First-principles data

elemental selenium (Se) in P3₁21, substitutional P dopant, biaxial ε_∥ = -0.8% on (0001), doping level 1/27
functional: r2SCAN meta-GGA
remark: doubtful: it includes the strain energy of another functional's geometry
substitution energy: 0.61 eV

B2NP in Cm, Si substituting for N (site 1 of 3), 1 in 8
functional: DFT (PBEsol)
remark: doubtful: it includes the strain energy of another functional's geometry
substitution energy: 2.18 eV

Mg4Zn3O7 in C2/m, N substituting for O (site 4 of 4), 1 in 21
functional: DFT (PBE)
substitution energy: 5.09 eV

Ti2HfCN2 in Imm2, Sn substituting for Ti (site 1 of 2), 1 in 10
functional: r2SCAN meta-GGA
remark: doubtful: it includes the strain energy of another functional's geometry
substitution energy: 6.22 eV

GaAl₂As₃ in P3m1, Ga-site In (site 2 of 2), 1-in-8 replacement
functional: DFT-LDA
remark: doubtful: it includes the strain energy of another functional's geometry
substitution energy: 0.34 eV

MoSSe in P-6m2, P substituting for Se, under +2% of biaxial strain in the (0001) plane, 1 in 8
functional: PET-OMat-S (machine-learned potential)
remark: doubtful: it includes the strain energy of another functional's geometry
substitution energy: 1.08 eV

orthorhombic BaSi2 in Pnma, P substituting for Si (site 3 of 3), 1 in 16
functional: DFT (PBE)
substitution energy: -0.29 eV

PtBiTe in P213, Se substituting for Te, 1 in 8
functional: SevenNet-l3i5 (machine-learned potential)
substitution energy: 0.07 eV

In₂GaP₂Bi in P3m1, Bi-site Sn, 1-in-4 replacement
functional: PET-OMat-S (machine-learned potential)
substitution energy: 0.08 eV

ordered W₀.₅Mo₀.₅B₂ in R3m, B-site S (site 2 of 4), 1-in-16 replacement
functional: DFT (PBEsol)
remark: doubtful: it includes the strain energy of another functional's geometry
substitution energy: 2.27 eV

W₂MoSi₆ in C222, Mo-site Nb, 1-in-4 replacement
functional: r2SCAN meta-GGA
substitution energy: -0.32 eV

A-lanthanum sesquioxide, O-site Cl (4-fold site), 1-in-18 replacement
functional: revPBE
remark: doubtful: it includes the strain energy of another functional's geometry
substitution energy: 4.68 eV